{"formula": "ScGeTe3", "sg": "#11", "xc": "r²SCAN+rVV10", "real part ε1 of the complex permittivity for 633 nm light": 13, "imaginary relative permittivity (2nk) at 633 nm": 11}